Computed values

Formula	Symmetry	System	Theory	Remark	Result
cubic Cu	#225	under uniaxial compression along [100], all other stress components relaxed	r2SCAN	-	frequency of the softest non-translational phonon mode in a small supercell under 7% compressive strain (negative values denote imaginary modes) 2.53 THz
LiTaO3	R3c	LiNbO3-type structure, in uniaxial strain normal to (11-20), lateral lattice held	r2SCAN	-	min. phonon freq. (7.5% tensile strain, small-supercell q-points, excl. Γ acoustic modes, imaginary if < 0) 2.70 THz
hexagonal GaN	#186	hexagonal wurtzite, shear plane (101̄0), shear direction [1̄21̄0], cell otherwise free to deform	r2SCAN	-	frequency of the softest non-translational phonon mode in a small supercell under 24.5% shear strain (negative values denote imaginary modes) 2.96 THz
Si3N4	P63/m	β-Si3N4-type structure, in tension along [10-10], other stresses relaxed	r2SCAN	-	min. phonon freq. (20% tensile strain, small-supercell q-points, excl. Γ acoustic modes, imaginary if < 0) 4.87 THz
Ir	Fm-3m	in shear on (111) along [11-2], other stresses relaxed	r2SCAN	past the first instability in r2SCAN	frequency of the softest non-translational phonon mode in a small supercell under 12.2% shear strain (negative values denote imaginary modes) -1.36 THz
tetragonal MoSi₂	#139	C11b, (100) biaxial tension, in-plane ε_1 = ε_2, out-of-plane σ_3 = 0	r2SCAN	-	frequency of the softest non-translational phonon mode in a small supercell under 6% biaxial strain (negative values denote imaginary modes) 3.29 THz; frequency of the softest non-translational phonon mode in a small supercell under 8% biaxial strain (negative values denote imaginary modes) 1.68 THz
cubic InP	#216	relaxed [100] tensile loading at a fixed hydrostatic pressure of 4 GPa, with the pressurized crystal as the stress and strain reference	r2SCAN	-	min. phonon freq. (20% tensile strain, small-supercell q-points, excl. Γ acoustic modes, imaginary if < 0) 1.73 THz; min. phonon freq. (25% tensile strain, small-supercell q-points, excl. Γ acoustic modes, imaginary if < 0) 1.30 THz
cubic Al	#225	[210] tensile deformation with full transverse and shear relaxation	r2SCAN	-	min. phonon freq. (10% tensile strain, small-supercell q-points, excl. Γ acoustic modes, imaginary if < 0) 1.54 THz
GaAs	F-43m	under a constant hydrostatic pressure of 4 GPa, in tension along [111], other stresses relaxed, stress and strain counted from the hydrostatic state	r2SCAN	-	min. phonon freq. (15% tensile strain, small-supercell q-points, excl. Γ acoustic modes, imaginary if < 0) 2.04 THz
rhombohedral LiNbO₃	#161	LiNbO₃-type phase, stretched in the [101̄1] direction under uniaxial stress conditions	r2SCAN	the structure may change to another form before the highest stress; past the first instability in r2SCAN	min. phonon freq. (10% tensile strain, small-supercell q-points, excl. Γ acoustic modes, imaginary if < 0) 2.59 THz; min. phonon freq. (17.5% tensile strain, small-supercell q-points, excl. Γ acoustic modes, imaginary if < 0) 2.43 THz
cubic Pt	#225	(001)[110] shear loading, all other σ_ij = 0	r2SCAN	a lower, probably false magnetic state was set aside; past the first instability in r2SCAN	frequency of the softest non-translational phonon mode in a small supercell under 7% shear strain (negative values denote imaginary modes) 1.62 THz; frequency of the softest non-translational phonon mode in a small supercell under 10.5% shear strain (negative values denote imaginary modes) 1.29 THz; frequency of the softest non-translational phonon mode in a small supercell under 12.2% shear strain (negative values denote imaginary modes) 1.14 THz
cubic NiAl	#221	[111] tensile deformation with full transverse and shear relaxation	r2SCAN	-	min. phonon freq. (10% tensile strain, small-supercell q-points, excl. Γ acoustic modes, imaginary if < 0) 1.48 THz; min. phonon freq. (12.5% tensile strain, small-supercell q-points, excl. Γ acoustic modes, imaginary if < 0) 0.34 THz
cubic W	#229	relaxed [100] tensile loading at a fixed hydrostatic pressure of 8 GPa, with the pressurized crystal as the stress and strain reference	r2SCAN	-	min. phonon freq. (12.5% tensile strain, small-supercell q-points, excl. Γ acoustic modes, imaginary if < 0) 2.38 THz
cubic Mo	#229	(112)[111̄] shear loading, all other σ_ij = 0	r2SCAN	-	frequency of the softest non-translational phonon mode in a small supercell under 21% shear strain (negative values denote imaginary modes) 3.40 THz; frequency of the softest non-translational phonon mode in a small supercell under 24.5% shear strain (negative values denote imaginary modes) 2.52 THz
orthorhombic NiSi	#62	MnP-type, b < a < c, uniaxial compression along [100], all other stress components relaxed	r2SCAN	-	frequency of the softest non-translational phonon mode in a small supercell under 12% compressive strain (negative values denote imaginary modes) 2.78 THz
hexagonal ZnO	#186	hexagonal wurtzite, shear plane (112̄0), shear direction [0001], cell otherwise free to deform	r2SCAN	-	frequency of the softest non-translational phonon mode in a small supercell under 17.5% shear strain (negative values denote imaginary modes) 1.88 THz; frequency of the softest non-translational phonon mode in a small supercell under 24.5% shear strain (negative values denote imaginary modes) 1.70 THz
hexagonal SiC	#186	4H, biaxial tension, ε_xx = ε_yy, σ_zz = 0, z ⊥ (101̄0)	r2SCAN	-	frequency of the softest non-translational phonon mode in a small supercell under 10% biaxial strain (negative values denote imaginary modes) 5.53 THz; frequency of the softest non-translational phonon mode in a small supercell under 14% biaxial strain (negative values denote imaginary modes) 5.24 THz
cubic Ta	#229	under uniaxial compression along [100], all other stress components relaxed	r2SCAN	-	frequency of the softest non-translational phonon mode in a small supercell under 5% compressive strain (negative values denote imaginary modes) 1.74 THz
HfO2	P21/c	baddeleyite structure, axes a < b < c, β = 100°, in compression along [001], other stresses relaxed	r2SCAN	-	frequency of the softest non-translational phonon mode in a small supercell under 16% compressive strain (negative values denote imaginary modes) 2.93 THz; frequency of the softest non-translational phonon mode in a small supercell under 18% compressive strain (negative values denote imaginary modes) 3.55 THz
orthorhombic TiSi₂	#70	C54 structure, axes b < a < c, in biaxial tension in (100), equal strains in the plane, free along its normal	r2SCAN	past the first instability in r2SCAN	frequency of the softest non-translational phonon mode in a small supercell under 10% biaxial strain (negative values denote imaginary modes) -0.95 THz; frequency of the softest non-translational phonon mode in a small supercell under 12% biaxial strain (negative values denote imaginary modes) -3.73 THz
cubic C	#227	[100] tensile test under a steady hydrostatic tensile preload of 2 GPa, otherwise free to deform, stress and strain zeroed after preloading	r2SCAN	-	min. phonon freq. (30% tensile strain, small-supercell q-points, excl. Γ acoustic modes, imaginary if < 0) 8.47 THz
Ru	P63/mmc	in compression along [2-1-10], other stresses relaxed	r2SCAN	-	frequency of the softest non-translational phonon mode in a small supercell under 10% compressive strain (negative values denote imaginary modes) 3.18 THz; frequency of the softest non-translational phonon mode in a small supercell under 12% compressive strain (negative values denote imaginary modes) 1.82 THz
cubic Au	#225	[111] tensile deformation with full transverse and shear relaxation	r2SCAN	-	min. phonon freq. (5% tensile strain, small-supercell q-points, excl. Γ acoustic modes, imaginary if < 0) 1.03 THz
hexagonal TaN	#187	WC-type phase, stretched in the [0001] direction under uniaxial stress conditions	r2SCAN	-	min. phonon freq. (10% tensile strain, small-supercell q-points, excl. Γ acoustic modes, imaginary if < 0) 2.62 THz; min. phonon freq. (15% tensile strain, small-supercell q-points, excl. Γ acoustic modes, imaginary if < 0) 1.75 THz
AlN	P63mc	wurtzite structure, in shear on (10-10) along [0001], other stresses relaxed	r2SCAN	past the first instability in r2SCAN	frequency of the softest non-translational phonon mode in a small supercell under 28% shear strain (negative values denote imaginary modes) 2.57 THz
cubic Si	#227	[110] tensile deformation with full transverse and shear relaxation	r2SCAN	-	min. phonon freq. (20% tensile strain, small-supercell q-points, excl. Γ acoustic modes, imaginary if < 0) 3.65 THz
rhombohedral Al₂O₃	#167	corundum phase, under uniaxial tensile stress in the [21̄1̄3] direction	r2SCAN	-	min. phonon freq. (8.8% tensile strain, small-supercell q-points, excl. Γ acoustic modes, imaginary if < 0) 4.87 THz
RuAl	Pm-3m	in biaxial tension in (100), equal strains in the plane, free along its normal	r2SCAN	run without spin, though a magnetic state lies lower at the highest stress	frequency of the softest non-translational phonon mode in a small supercell under 8% biaxial strain (negative values denote imaginary modes) 1.96 THz; frequency of the softest non-translational phonon mode in a small supercell under 10% biaxial strain (negative values denote imaginary modes) 1.58 THz
monoclinic Ga₂O₃	#12	monoclinic β-Ga₂O₃ type, a > c > b, β = 104°, under uniaxial compressive stress along [010]	r2SCAN	past the first instability in r2SCAN	frequency of the softest non-translational phonon mode in a small supercell under 12% compressive strain (negative values denote imaginary modes) 2.59 THz; frequency of the softest non-translational phonon mode in a small supercell under 20% compressive strain (negative values denote imaginary modes) -4.48 THz; frequency of the softest non-translational phonon mode in a small supercell under 30% compressive strain (negative values denote imaginary modes) -10.04 THz
MgO	Fm-3m	in shear on (111) along [11-2], other stresses relaxed	r2SCAN	-	frequency of the softest non-translational phonon mode in a small supercell under 14% shear strain (negative values denote imaginary modes) 5.75 THz; frequency of the softest non-translational phonon mode in a small supercell under 17.5% shear strain (negative values denote imaginary modes) 4.59 THz
tetragonal WSi₂	#139	C11b, compression ∥ [001], all other σ_ij = 0	r2SCAN	past the first instability in r2SCAN	frequency of the softest non-translational phonon mode in a small supercell under 18% compressive strain (negative values denote imaginary modes) -3.32 THz; frequency of the softest non-translational phonon mode in a small supercell under 20% compressive strain (negative values denote imaginary modes) -5.41 THz; frequency of the softest non-translational phonon mode in a small supercell under 30% compressive strain (negative values denote imaginary modes) -14.29 THz
HfN	Fm-3m	in shear on (001) along [110], other stresses relaxed	r2SCAN	-	frequency of the softest non-translational phonon mode in a small supercell under 24.5% shear strain (negative values denote imaginary modes) 1.87 THz